Simulation summary

Within ωB97M-V//ωB97X-D3(BJ), the formation of the Cr(PF3)2⁺/PF3⁻ ion pair in electron collisions with free Cr(PF3)3 molecules (remark: not checked against measurements; a ground state's spin is unsure) is found to have a thermochemical threshold energy at 0 K of 6.77 eV.
Within CCSD(T)//ωB97X-D3(BJ), the gas-phase dissociative electron attachment e⁻ + BCl(OH)2 → B(OH)2 + Cl⁻ (remark: not checked against measurements) is found to have a thermochemical threshold energy at 0 K of 1.67 eV.
Within B2GP-PLYP-D3(BJ)//ωB97X-D3(BJ), the reaction BBr2(SH)(g) + e⁻ → BBr2⁺(g) + SH(g) + 2e⁻ (remark: not checked against measurements) is found to have a thermochemical threshold energy at 0 K of 11.47 eV.
the gas-phase DEA reaction InH3(C2H4) + e⁻ → InH2(C2H4)⁻ + H was studied in B2GP-PLYP-D3(BJ)//ωB97X-D3(BJ) (remark: not checked against measurements), where its thermochemical threshold energy at 0 K equals 1.90 eV.
Within B2GP-PLYP-D3(BJ)//ωB97X-D3(BJ), the gas-phase dissociative ionization e⁻ + InBr3(NHMe2) → InBr3⁺ + HNMe2 + 2 e⁻ (remark: not checked against measurements) is found to have a thermochemical threshold energy at 0 K of 11.64 eV.
Within B2GP-PLYP-D3(BJ)//ωB97X-D3(BJ), dissociative electron attachment to gas-phase SO2Br2 yielding O⁻ and SOBr2 (remark: not checked against measurements) is found to have a thermochemical threshold energy at 0 K of 2.48 eV.
the gas-phase dissociative electron attachment e⁻ + HfCp(OMe)3 → HfCp(OMe)2⁻ + OCH3 was studied in B2GP-PLYP-D3(BJ)//ωB97X-D3(BJ) (remark: not checked against measurements), where its thermochemical threshold energy at 0 K equals 4.83 eV.
Within r²SCAN-D4//ωB97X-D3(BJ), the reaction Ru(C6H6)(C4H6)(g) + e⁻ → Ru(C4H6)⁺(g) + C6H6(g) + 2e⁻ (ligand: butadiene) (remark: not checked against measurements) is found to have a thermochemical threshold energy at 0 K of 9.40 eV.
Within ωB97M-V//ωB97X-D3(BJ), the electron-induced heterolytic dissociation RuI2(CO)3 → RuI2(CO)2⁻ + CO⁺ in the gas phase (remark: not checked against measurements) is found to have a thermochemical threshold energy at 0 K of 12.22 eV.
Within r²SCAN-D4//ωB97X-D3(BJ), the gas-phase dissociative electron attachment e⁻ + Sn(NEtMe)2 → Sn(NEtMe)⁻ + NEtMe (remark: not checked against measurements) is found to have a thermochemical threshold energy at 0 K of 1.57 eV.
the gas-phase DEA reaction SnOBr2 + e⁻ → SnOBr⁻ + Br was studied in PBE0-D3(BJ)//ωB97X-D3(BJ) (remark: not checked against measurements), where its thermochemical threshold energy at 0 K equals -0.83 eV.
Within CCSD(T)//ωB97X-D3(BJ), the gas-phase dissociative electron attachment e⁻ + SiHCl2I → SiCl2I⁻ + H (remark: not checked against measurements) is found to have a thermochemical threshold energy at 0 K of 0.73 eV.
Within r²SCAN-D4//ωB97X-D3(BJ), the gas-phase dissociative electron attachment e⁻ + SeH(tBu) → Se(tBu)⁻ + H (remark: not checked against measurements) is found to have a thermochemical threshold energy at 0 K of 1.32 eV.
Within PBE0-D3(BJ)//ωB97X-D3(BJ), electron-impact cracking of GeH3Cl gas to GeH3⁺ + Cl + 2e⁻ (remark: not checked against measurements) is found to have a thermochemical threshold energy at 0 K of 12.08 eV.
the gas-phase ion-pair formation e⁻ + InMe(Me-amd) → InMe⁺ + Me-amd⁻ + e⁻ (Me-amd: N,N'-dimethylacetamidinato) was studied in B2GP-PLYP-D3(BJ)//ωB97X-D3(BJ) (remark: not checked against measurements), where its thermochemical threshold energy at 0 K equals 7.60 eV.
the electron-induced heterolytic dissociation RuF2(CO)2 → RuF2(CO)⁻ + CO⁺ in the gas phase was studied in PBE0-D3(BJ)//ωB97X-D3(BJ) (remark: not checked against measurements; a ground state's spin is unsure), where its thermochemical threshold energy at 0 K equals 12.70 eV.
the gas-phase dissociative electron attachment e⁻ + AlH2(iBu) → AlH(iBu)⁻ + H was studied in B2GP-PLYP-D3(BJ)//ωB97X-D3(BJ) (remark: not checked against measurements), where its thermochemical threshold energy at 0 K equals 2.57 eV.
the gas-phase dissociative ionization e⁻ + RuClBr → RuCl + Br⁺ + 2 e⁻ was studied in B2GP-PLYP-D3(BJ)//ωB97X-D3(BJ) (remark: not checked against measurements; includes a large, rough spin-orbit shift), where its thermochemical threshold energy at 0 K equals 15.06 eV.
electron ionization of gaseous W(C2H4)(CO)4 with neutral loss of W(CO)4 to leave C2H4⁺ and 2 free electrons was studied in ωB97M-V//ωB97X-D3(BJ) (remark: not checked against measurements), where its thermochemical threshold energy at 0 K equals 12.01 eV.
Within r²SCAN-D4//ωB97X-D3(BJ), the gas-phase EI fragmentation pathway SiF(OH)3 + e⁻ → Si(OH)3 + F⁺ + 2e⁻ (remark: not checked against measurements) is found to have a thermochemical threshold energy at 0 K of 24.37 eV.
the gas-phase ion-pair formation e⁻ + nPr → C3H6⁺ + H⁻ + e⁻ (parent molecule: propyl radical) was studied in CCSD(T)//ωB97X-D3(BJ) (remark: not checked against measurements), where its thermochemical threshold energy at 0 K equals 10.34 eV.
dissociative electron attachment to gas-phase AlH2(OSiH3) yielding H⁻ and AlH(OSiH3) was studied in ωB97M-V//ωB97X-D3(BJ) (remark: not checked against measurements), where its thermochemical threshold energy at 0 K equals 2.88 eV.
Within r²SCAN-D4//ωB97X-D3(BJ), the gas-phase dissociative ionization e⁻ + TiCp(NMe2)3 → Ti(NMe2)3⁺ + Cp + 2 e⁻ (remark: not checked against measurements) is found to have a thermochemical threshold energy at 0 K of 8.76 eV.
the FeF(CO)3⁻ + CO channel of dissociative attachment to FeF(CO)4 in the gas phase was studied in r²SCAN-D4//ωB97X-D3(BJ) (remark: not checked against measurements; the double hybrid and the other functionals disagree), where its thermochemical threshold energy at 0 K equals -1.69 eV.